orthorhombic In₃GaSbAs₃ (Pmm2, No. 25), (001) biaxial strain, ε = +2% | DFT-r2SCAN | longest distance from As to its first shell of neighbours 2.670 Å | strain normal to the (001) plane -2.121 %
monoclinic Ti₂P₂As₃I₃ (Cm, No. 8), ε_[010] = +3%, uniaxial | PBE+D3(BJ) | longest distance from As to its first shell of neighbours 2.954 Å | mean transverse strain -1.036 %
Li2AsPS6 (Cm), +3% biaxial strain in the (100) plane | DFT-r2SCAN | longest distance from As to its first shell of neighbours 2.264 Å | strain normal to the (100) plane -1.000 %
monoclinic tungsten diarsenide (C2/m, No. 12), ε_[100] = +1.5%, uniaxial | DFT-PBE | longest distance from As to its first shell of neighbours 3.004 Å | mean transverse strain -0.318 %
monoclinic BaGa₂As₂ (barium gallium arsenide) (P2₁/c, No. 14), P = 1.5 GPa | DFT-PBEsol | longest distance from As to its first shell of neighbours 2.559 Å | change in volume -3.518 %
Mg2AsO5 (Pnnm) | DFT-PBEsol | longest distance from As to its first shell of neighbours 1.713 Å
monoclinic Ga₃PAs₂ (Cm, No. 8), ε_[010] = -2%, uniaxial | DFT-PBE | longest distance from As to its first shell of neighbours 2.493 Å | mean transverse strain 0.428 %
InGaAlAs3 (Cm), +1% uniaxial strain along [001] | DFT-PBEsol | longest distance from As to its first shell of neighbours 2.639 Å | mean transverse strain -0.331 %